Calculations on the complex formed by the H interstitial and a N self-interstitial (H$_{i}$–N$_{i}$) in w-AlN with HSE yield an E(+1/+2) - E$_{VBM}$ of 0.43 eV, an E$_{CBM}$ - E(+1/+2) of 5.17 eV, an E(0/+1) - E$_{VBM}$ of 1.91 eV, an E$_{CBM}$ - E(0/+1) of 3.69 eV, an E(−2/0) - E$_{VBM}$ of 4.42 eV and an E$_{CBM}$ - E(−2/0) of 1.18 eV.

Calculations on the complex formed by Si-site Al and N-site C (Al$_{Si}$–C$_{N}$) in sinoite (Si$_2$N$_2$O) with HSE (remark: the host may rearrange around Al_Si–C_N(+2)) yield a binding energy for Fermi level at the valence band maximum (positive means attraction) of 1.85 eV.

With HSE, we obtain for a (001) slab of CO$_2$ in #136 (terminated by half a layer of CO$_2$, with CO$_2$ beneath, from the bulk band edges) an E$_{vac}$ − E$_{VBM}$ of 9.44 eV.

Calculations on a missing Mg atom (V$_{Mg}$) in MgBeSn$_2$P$_4$ in #82 with HSE (remark: further charges may be stable) yield an E(+1/+2) - E$_{VBM}$ of 0.49 eV, an E$_{CBM}$ - E(+1/+2) of 1.38 eV, an E(0/+1) - E$_{VBM}$ of 0.79 eV, an E$_{CBM}$ - E(0/+1) of 1.08 eV, an E(−2/0) - E$_{VBM}$ of 1.10 eV and an E$_{CBM}$ - E(−2/0) of 0.78 eV.

Calculations on the (100) surface of Fe10O11 in P-1 (ending in O over Fe and FeO) with r2SCAN+U yield a direction-averaged surface stress (tensile positive) of 0.9 N/m.

Calculations on a (001) slab of HfFeP in #62 (Fe-terminated, with P beneath) with r²SCAN yield a work function of 4.12 eV.

Calculations on Ge-site As (As$_{Ge}$) in orthorhombic Ca$_2$Ge with r2SCAN with HSE06 band edges yield an E(0/+1) - E$_{VBM}$ of 0.73 eV and an E$_{CBM}$ - E(0/+1) of 0.01 eV.

With r²SCAN, we obtain for the (010) surface of Sr2SnS5 in P21212 (ending in S over SrS, from the bulk band edges) a CBM depth below vacuum of 4.19 eV.